DFT (r2SCAN) run on cubic trivanadium silicide, -1% uniaxial strain along [110] finished: lowest optical phonon at the zone centre (negative if imaginary) = 93.18 cm⁻¹
DFT (LDA) run on BaCa2C3N6 [C2/m] finished: energy of formation = -1.01 eV/atom
DFT (r2SCAN) run on CsNi2O4Rb3 [Amm2, #38] finished: lattice constant a = 5.969 Å, lattice constant b = 5.980 Å, lattice constant c = 13.22 Å, density = 4.016 g/cm³, mean distance to the nearest neighbour = 2.178 Å
rev-vdW-DF2 run on AlB2N3 [Cm, #8], at 7.5 GPa finished: volume = 8.4 Å³/atom
DFT-PBEsol run on chalcopyrite AgAlS2 [I-42d] (remark: without LO-TO splitting) finished: top optical phonon = 435 cm-1
DD-r²SCANH run on AlBGa4N6 [R3, #146], +2% uniaxial strain along [0001] finished: theoretical smallest direct gap = 4.438 eV
DFT (r2SCAN) run on Sr6SiGeO2 [Imm2] (remark: without LO-TO splitting) finished: top optical phonon = 351 cm-1
SevenNet-l3i5 (machine-learned potential) run on Ag2Ca4CoCuN2 [I4/mmm, #139] finished: bulk modulus = 61 GPa
DFT (r2SCAN) run on SrTiPt2Ga [I-4m2], -1% biaxial strain in the (001) plane finished: volume = 19.9 Å³/atom
DFT (r2SCAN) run on PtWZr6 [I4/mmm, #139], at 3 GPa finished: lattice constant a = 4.682 Å, lattice constant c = 14.77 Å, density = 9.502 g/cm³, mean distance to the nearest neighbour = 2.907 Å, shortest distance from Pt to its first shell of neighbours = 2.861 Å, longest distance from Pt to its first shell of neighbours = 2.861 Å
hybrid DFT (HSE06) run on Sn4SSeTe2 [R3m] finished: theoretical band gap = 0.39 eV
DFT-PBEsol run on Cd3HgSe6Zn2 [P3m1, #156] finished: elastic constant C33 = 95.39 GPa, elastic constant C44 = 15.53 GPa, Poisson's ratio (Hill average) = 0.352, longitudinal speed of sound in a polycrystal = 3.606 km/s, transverse speed of sound in a polycrystal = 1.721 km/s, elastic Debye temperature = 193.9 K
DFT-PBEsol run on NaBaSrO6I [R3] finished: bulk modulus = 49 GPa
DFT-PBEsol run on BeCdHgS4Zn [Pm, #6] finished: transverse speed of sound in a polycrystal = 2.274 km/s, elastic Debye temperature = 277.9 K
MACE-MPA-0 (machine-learned potential) run on AgSe2Y [P2/m, #10] finished: bulk modulus = 41 GPa
DFT-PBEsol run on AuCa2Co3 [R-3m, #166] (remark: without LO-TO splitting) finished: top optical phonon = 242 cm-1